Task: estimate the HSE06+D3(BJ) result for Sn2S3Se in C2/m.
Answer: heat of formation -0.57 eV per atom

Q: What does r2SCAN+rVV10 give for Cu3AlGa2S6 in C2/m (remark: doubtful: it includes the strain energy of another functional's geometry)?
A: The heat of formation is -0.64 eV per atom.